{"compound": "orthorhombic NbMoSe4", "space_group": "#51", "method": "LDA", "remark": "doubtful: it includes the strain energy of another functional's geometry", "E_form [eV atom⁻¹]": -0.80}
{"compound": "orthorhombic Ti3VSiC2", "space_group": "#63", "method": "PET-MAD-S 1.6 (machine-learned potential)", "E_form [eV atom⁻¹]": -0.88}
{"compound": "trigonal ScInSi2", "space_group": "#164", "method": "RPA@r²SCAN", "E_form [eV atom⁻¹]": -0.11}
{"compound": "CaMgAu2Si2", "space_group": "P-3m1", "method": "r²SCAN", "E_form [eV atom⁻¹]": -0.51}
{"compound": "trigonal Hf3S2Se2Te2", "space_group": "#156", "method": "rev-vdW-DF2", "E_form [eV atom⁻¹]": -1.29}
{"compound": "Zr3NbCN3", "space_group": "Amm2", "method": "r²SCAN", "E_form [eV atom⁻¹]": -1.57}
{"compound": "monoclinic FeCo2Ni", "space_group": "#10", "method": "LDA", "E_form [eV atom⁻¹]": 0.00}
{"compound": "orthorhombic Sn2Cd3S3Se2", "space_group": "#44", "method": "PBEsol", "E_form [eV atom⁻¹]": -0.37}